According to AM05, cubic RbKCu2H4 (F-43m) (remark: doubtful: the cell's symmetry or starting geometry may have kept it from a lower structure) has a Voigt–Reuss–Hill shear modulus of 22.61 GPa and an aggregate Young's modulus Y (VRH) of 56.67 GPa.
At the DFT-PBEsol level, the neutral Br vacancy (site 3 of 3) in monoclinic Sr4SbBr5 (C2/m) (30-atom supercell, elemental reference states) shows a defect formation enthalpy ΔH_f of 4.13 eV.
According to DFT-r2SCAN, As on the Ge site (site 1 of 3) in orthorhombic Ge3Si (Pmma) (1 out of 24) has a substitution energy of 0.63 eV.
According to DFT-r2SCAN, In on the Al site in hexagonal LaPd2Al3 (P6/mmm) (16.7% In doping) has an a of 5.535 Å, a lattice constant c of 4.303 Å, an average nearest-neighbor distance at the 8-coordinate dopant site of 2.795 Å and a volume change per atom of 3.153 %.
According to DFT (LDA), Ge on the As site in hexagonal Ba2Au2SnAs (P-6m2) (1 out of 4) has a density of states N(E) averaged over approximately E_F ± 0.4 eV of 0.552 states/eV per atom.
At the DFT-PBEsol level, the neutral Ta vacancy (site 5 of 8) in monoclinic Ta11Mo5 (Pm) (32-atom simulation cell) shows a density of states N(E) averaged over approximately E_F ± 0.4 eV of 0.945 states/eV per atom.
At the DFT-r2SCAN level, the neutral O vacancy (site 6 of 8) in monoclinic Ti3SiO8 (Cm) (36-atom simulation cell) shows a mean radial shift ⟨Δr⟩ of the defect's first neighbours (negative if inward) of 0.397 Å and a maximum host-atom displacement of 0.529 Å.
At the PET-OMat-S (machine-learned potential) level, Nb11W (Immm) shows a bulk modulus B of 177 GPa.
At the AM05 level, Ru on the In site (site 3 of 4) in triclinic In4NP2As (P1) (1 out of 16) (remark: doubtful: it includes the strain energy of another functional's geometry) shows a substitution energy of 2.01 eV.
At the GAM level, the (110) facet of tetragonal Pb4SnTe5 (I4/mmm) (9.6 Å thick film) shows a computed electronic band gap of 0.66 eV. Experiment gives Pb0.8Sn0.2Te (alloy, Fm-3m) a band gap of 0.21 eV (300 K, p-type, electrolyte contact, near-surface region, capacitance-voltage extrapolation).
At the rSCAN level, Ag on the Ca site in cubic tetracalcium trialuminate (I-43m) (1 out of 8) shows a net spin magnetic moment per cell of 1 μ_B and a maximum local spin moment of 0.384 μ_B.
According to DFT-HSE06, Zn substituting for Ga in In2Ga2AlSb5 (I-4m2) (1 in 6) (remark: doubtful: it includes the strain energy of another functional's geometry) has a substitution energy of 0.67 eV.
At the DFT-PBEsol level, Au on the Mg site (site 4 of 5) in tetragonal Mg12In3Ga (P4/mmm) (1 out of 48) shows a substitution energy of -0.78 eV.
According to GAM, a neutral O vacancy (site 6 of 7) in Rb2Ti6O13 (C2/m) (42-atom cell, from the pure elements) (remark: doubtful: it includes the strain energy of another functional's geometry) has a defect formation enthalpy ΔH_f of 4.66 eV.
At the SevenNet-0 (machine-learned potential) level, the (100) facet of tetragonal MgLaIrGe2 (I-4m2) (12.5 Å thick film) shows a surface energy γ of 0.84 J/m².
According to HSE12s, the (100) facet of monoclinic FeIr2 (C2/m) (4.7 Å thick film) (remark: not the ground state) has a total magnetic moment per atom of 1.40 Bohr magnetons per atom.
According to DFT-r2SCAN, the (10-10) facet of hexagonal Mg2Ga (P-62m) (18.7 Å thick film) has a surface energy γ of 0.68 J/m².
According to DFT-r2SCAN, the (11-20) surface of CoAuIn (P3m1) (8.9 Å film) (remark: doubtful: it includes the strain energy of another functional's geometry) has a surface energy γ of 0.51 J/m².
According to DFT-r2SCAN, the (11-20) facet of trigonal SrAg2Te2 (P-3m1) (11.6 Å thick film) has a surface energy γ of 0.39 J/m².
At the DFT-r2SCAN level, the (11-20) facet of trigonal SrBeAsH (P3m1) (7.9 Å thick film) shows an electron affinity χ of 2.60 eV.
According to PET-MAD-S 1.6 (machine-learned potential), monoclinic Ca4PdIn (C2/c) has a ΔE_f of -0.49 eV per atom.
At the SevenNet-0 (machine-learned potential) level, orthorhombic Lu3NbO7 (Cmcm) shows a bulk modulus B of 146 GPa.
According to DFT-r2SCAN, a neutral Cd-on-Hg antisite defect in orthorhombic CdHgZn2Te4 (Amm2) (32-atom supercell, elemental reference states) has a defect formation enthalpy ΔH_f of -0.74 eV.
According to WC, a neutral N-on-C antisite (next to 6 Hf) in Hf3TiC2N2 (P4/mmm) (32-atom cell) has a density of states N(E) averaged over approximately E_F ± 0.4 eV of 0.303 states/eV per atom.
At the vdW-DF3-opt2 level, the (10-10) facet of trigonal Y3IrAg2 (P-3m1) (17.1 Å thick film) shows a density of states N(E) averaged over approximately E_F ± 0.2 eV of 0.744 states/eV per atom.
According to DFT-PBEsol, As on the Ge site (site 1 of 3) in tetragonal Rh5Ge7 (I4mm) (1 out of 21) has a density of states N(E) averaged over approximately E_F ± 0.4 eV of 0.378 states/eV per atom.
According to DFT-HSE06, a neutral Zr-on-Te antisite defect in trigonal Zr6AlTe2 (P31m) (27-atom simulation cell) has a density of states N(E) averaged over approximately E_F ± 0.4 eV of 0.542 states/eV per atom.
At the rSCAN level, Ag substituting for Ti in L12 TiIr3 (Pm-3m) (1 in 8) (remark: doubtful: it includes the strain energy of another functional's geometry) shows a substitution energy of 5.13 eV.
At the DFT-r2SCAN level, orthorhombic Ca2PdAu3Ga4 (C222) shows a density of states N(E) averaged over approximately E_F ± 0.4 eV of 0.392 states/eV per atom.
According to DFT-HSE06, the (100) surface of YNi4Sb2 (P42/mnm) (11.1 Å film) has a computed electronic band gap of 0.00 eV.
According to DFT-r2SCAN, Cu on the Zn site (site 1 of 7) in rhombohedral MgZn7O8 (R3m) (1 out of 21) has a net spin magnetic moment per cell of 1 μ_B and a maximum local spin moment of 0.659 μ_B.
According to DFT-PBEsol, the (11-20) surface of Ca2Au2AsSb (P3m1) (4.5 Å film) has an electron affinity χ of 3.15 eV.